At the DFT-r2SCAN level, an O atom (bonded to 1 Si at 1.66 Å and 1 Ta at 1.92 Å with an angle of 141°; 2.7 Å from the defect's centre; 2.2 Å into the amorphous SiO2 from the electrode's outer plane) at interstitial N (2.0 Å into the amorphous SiO2 from the electrode's outer plane) in a stack of amorphous SiO2 between TaN(001) electrodes with 4.0 more O per nm² (remark: one small model of the interface; atoms move off their sites) shows a ground-state Bader charge of O of -1.40 e and an occupancy gain of the atom carrying the core hole (states within about ±1 eV of EF) of -0.01.
At the harmonic transition-state theory on optB88-vdW//rev-vdW-DF2 level, NbI5(ads) → NbI4(ads) + I(ads) on Si-terminated NbSi2(10-12) at an I precoverage of 5.2 nm⁻² (lateral cell area: 1.53 nm²) (remark: the same calculation in rev-vdW-DF2 missed its lab check on clean surfaces' barriers; any barrier to entering the layer is left out; only an estimate, as no saddle converged; may be too fast, as any rise to the separated fragments isn't counted) shows a log10(reaction probability per collision from the gas) at 300 °C, site blocking by the layer ignored of 0.0.
According to DFT-HSE06, Sb_i in zincblende gallium arsenide (in the lowest-energy configuration along its migration path) (remark: a rival form or path lies close; the same calculation in r2SCAN missed its lab check) has a relaxation volume at charge +1, Fermi level at the top of the valence band of 39.7 Å3 and a relaxation volume for q = +1, EF at the CBM of 58.4 Å3.
At the rev-vdW-DF2 level, CH2CH2I on Cl/Ir(111) at an Cl precoverage of 7.8 atoms/nm² (lateral cell area: 1.03 nm²) (remark: this method missed its lab check on clean surfaces; the search may have missed a lower arrangement of the layer) shows a reaction energy to form it from the gases CH4, HI and H2 of 1.94 eV and a shift in adsorption energy vs. the clean surface (positive if weaker) of 1.52 eV.
At the DFT-PBEsol level, a random distribution of aluminum vacancies in cobalt aluminide [Pm-3m, no. 221] (defect concentration 6% on the Al sublattice, 2.8 per 100 sites overall, FM starting configuration) shows a minimum Al–Al nearest-neighbor distance of 2.74 Å, a shortest Al–Co distance of 2.37 Å and a minimum Co–Co nearest-neighbor distance of 2.59 Å.
At the r2SCAN ΔSCF on r2SCAN+rVV10 geometries level, a surface In atom (bonded to 5 O, and to O of the adsorbate; 1.5 Å below the adsorbate-free surface's top heavy atom; one of 2 alike) beside reacted HCOOH (split into CHO2 (on In) and H (on O)) on fluorinated bixbyite In2O3(111), with 3.4 bridging F per nm² (coverage 0.56 per nm²) (remark: its lab check passed, but had no case like this; other products may be lower) shows an In 3d5/2 core-level shift with respect to the substrate line of 0.38 eV, an initial-state part of BE(In 3d5/2) − BE(substrate In 3d5/2) of 0.24 eV and an In 3d5/2 core-level shift from the substrate line (final-state part only) of 0.14 eV.
According to transition-state theory on RPBE with r2SCAN+rVV10's prefactor, a lone Zn ad-atom on Al(100) (remark: the same calculation in r2SCAN+rVV10 missed its lab check on barriers; the prefactor is assumed, and may be tenfold off) has a Γex per path for adatom exchange with a surface atom at 25 °C of 8.3e+06 s⁻¹, a Γex per path for adatom exchange with a surface atom at 100 °C of 1.3e+08 s⁻¹, a Γex per path for adatom exchange with a surface atom at 250 °C of 2.9e+09 s⁻¹ and a Γex per path for adatom exchange with a surface atom at 400 °C of 1.6e+10 s⁻¹.
At the rev-vdW-DF2 level, OOH on the Ru(0001) surface at a hexafluoroacetylacetonate precoverage of 1.3 nm⁻² (1.59 nm² cell, hfac: hexafluoroacetylacetonate) shows a shortest interfacial O–Ru bond, adsorbate O to surface Ru of 2.12 Å, a d(O–O) in the adsorbate of 1.53 Å and an intra-adsorbate O–H bond length of 0.98 Å.